DFT results

r2SCAN+rVV10 predicts that polar orthorhombic (Pca21) Hf0.5Zr0.5O2 with Lu on 6.25% of the cation sites and compensating vacancies on 1.56% of the O sites ((111) film at -2% biaxial strain, one quasi-random Hf15Zr15Lu2O63 cell) has a density of 8.493 g/cm³ and an effective polar phonon frequency of 317 cm-1.
PBEsol predicts that amorphous HfAl (melt-quenched) (remark: a learned potential made the glass) has a density of 9.03 g/cm³ and a volume change from the Cmcm crystal with as many atoms (uncertain by 0.5 points or more) of 2.2 %.
r2SCAN+rVV10 gives the polar Pca2₁ phase of HfO$_2$ with 9.38 cat.% Cd and compensating vacancies on 4.69% of O sites (stress-free, one quasi-random Hf29Cd3O61 cell) a density of 10.094 g/cm³ and an effective polar phonon frequency of 277 cm-1.
PBEsol predicts that randomly placed Si vacancies in MoSi2 (space group I4/mmm) (5.8 per 100 lattice sites, or 9% of the Si sites) has a density of 6.23 g/cm³ and a volume change from the perfect crystal with as many sites (uncertain by 0.5 points or more) of -1.4 %.
r2SCAN+rVV10 predicts that polar orthorhombic (Pca21) ZrO2 with Mg on 3.12% of the cation sites and compensating vacancies on 1.56% of the O sites ((001) film at -2% biaxial strain, one quasi-random Zr31MgO63 cell) has a density of 6.073 g/cm³ and an effective polar phonon frequency of 318 cm-1.
PBEsol gives randomly placed Co vacancies in CoAl (space group Pm-3m) (6.1 per 100 lattice sites, or 12% of the Co sites) a density of 5.86 g/cm³ and a volume change from the perfect crystal with as many sites (uncertain by 0.5 points or more) of -0.6 %.
r2SCAN+rVV10 predicts that Pca21-phase ZrO$_2$ doped with 12.5% Y and 6.25% Ce (cation-site basis) and containing 3.12% compensating O vacancies (O-site basis) (stress-free, one quasi-random Zr26Y4Ce2O62 cell) (remark: the polar phase is strongly distorted) has a density of 5.959 g/cm³ and an effective polar phonon frequency of 267 cm-1.
PBEsol predicts that randomly placed H atoms on N sites in ZrN (space group Fm-3m) (2.9 per 100 lattice sites, or 6% of the N sites) has a density of 7.34 g/cm³ and a volume change from the perfect crystal with as many sites (uncertain by 0.5 points or more) of 0.1 %.
r2SCAN+rVV10 gives O-deficient Ge-doped monoclinic ZrO$_2$ (P21/c), 3.12% of cations replaced by Ge and 3.12% of O sites vacant without charge compensation (stress-free, one quasi-random Zr31GeO62 cell) a density of 5.757 g/cm³ and an effective polar phonon frequency of 351 cm-1.
r2SCAN+rVV10 gives tetragonal (P42/nmc) ZrO2 with Ce on 6.25% of the cation sites (clamped to the polar phase's (111) plane at +2% biaxial strain, in its own lowest orientation, one quasi-random Zr30Ce2O64 cell) a density of 6.035 g/cm³ and an effective polar phonon frequency of 177 cm-1.
r2SCAN+rVV10 predicts that wurtzite Al$_{0.67}$Sc$_{0.33}$N doped with 8.33% Ga on the cation sites ((0001) film at 0% biaxial strain, one quasi-random Al28Sc16Ga4N48 cell) has a density of 3.619 g/cm³, an effective polar phonon frequency (perpendicular to c) of 604 cm-1 and an effective polar phonon frequency (along c) of 487 cm-1.
r2SCAN+rVV10 gives the polar o-phase of Hf$_{0.5}$Zr$_{0.5}$O$_2$ (Pca2₁) ((001) film at -2% biaxial strain, one quasi-random Hf16Zr16O64 cell) a density of 8.499 g/cm³ and an effective polar phonon frequency of 329 cm-1.